First-principles data

When W on Hf's site in HfZrO4 (Pc) (net spin 2 μB at charge -2 and 1 μB at charge -3) is calculated with r2SCAN (remark: one charge is never the lowest (negative U); the host also self-traps holes; from an extrapolated curve; such barriers missed their lab check, and real ones can be far lower), the hole capture barrier from Marcus theory (initial charge state -3) is 1.95 eV.
We ran PBEsol on the band of the antisymmetric deformation of CH3 bonded to N (mixed with the antisymmetric deformation of CH3 bonded to C; 5 modes per cell) at the reacting site before the step O-H* + O-Hf(NEtMe)3* → (O)2Hf(NEtMe)2* + HNEtMe (earlier: Hf(NEtMe)4 binds at O-H and loses NEtMe as HNEtMe) on amorphous SiO2 slab bearing 4.1 OH per square nanometer of surface (lateral cell size 1.5 nm²) (remark: not checked against measurements; one small patch, and a learned potential made the glass; rough, from few k-points) and found that its integrated IR absorption intensity per cell, summed over both in-plane polarisations is 48 km/mol.
We ran HSE06 on r²SCAN geometries on an In atom (bonded to 5 O and 1 H; to 6 O without the defect; 2.24 Å from the defect) at an O vacancy holding one H (charge +1; as H on metal; the missing O was bonded to 2 In, 1 Ga and 1 Zn; nearest metals Ga at 1.8 Å, In at 2.2 Å, In at 2.6 Å, Zn at 3.6 Å and Zn at 3.7 Å) in amorphous InGaZnO4 with a low mass density of 5.53 g cm⁻³ (remark: such values missed their lab check, which had only other elements; a learned potential made the glass; includes a lasting rearrangement of the glass) and found that its nuclear quadrupole interaction constant C_Q(¹¹⁵In) is 109 MHz.
When NH2(ads) → NH(ads) + H(ads) on Si-terminated CoSi2(111) is calculated with r²SCAN+rVV10//rev-vdW-DF2 (remark: not checked against measurements), the energy change of the surface reaction, each species adsorbed on its own is 0.98 eV.